First-principles data

Calculations on Co diffusion along the coincidence interface of Cu(111) with N-terminated wurtzite AlN(000-1) (matched at 13:9 surface cells, rotated by 13.9°, AlN strained by -2.2% and -2.2%) with RPBE (remark: the same calculation in r2SCAN missed its lab check; an idealized interface; the cell's two interfaces act on each other across the thin layer) yield a migration barrier of the pair of substitutional Co and a vacancy on Cu sites (along [-101]) of 1.45 eV and a migration barrier of the pair of substitutional Co and a vacancy on Cu sites (along [1-21]) of 1.45 eV.